Calculated properties

formula & symmetry & system & theory & remark & result \\
\hline
hexagonal La2O3 & P-3m1 & Sr on La's site next to interstitial H, in its lowest form at each charge & r²SCAN & the pair may not be bound; not checked against measurements & lowest principal value of the elastic dipole (positive if it expands the crystal) (charge -2, Fermi level at the valence band top) 1.0 eV; middle principal value of the elastic dipole (positive if it expands the crystal) (charge -2, Fermi level at the valence band top) 9.7 eV; highest principal value of the elastic dipole (positive if it expands the crystal) (charge -2, Fermi level at the valence band top) 10.1 eV \\
(B, F) co-doped anatase TiO2 (1 B_Ti + 1 F_O in 16 f.u.) & - & energetically most favorable arrangement found, stress-free cell (P1), referred to ideal anatase axes with a ≤ b, mechanically clamped single-domain response at 0 K & GGA-PBEsol & the same calculation in r2SCAN+rVV10 missed its lab check; the cell is polar, so this may be a frozen ferroelectric's response & mean static permittivity 46.6; static permittivity along a 59.5; static permittivity along b 52.7; static permittivity along c 27.4 \\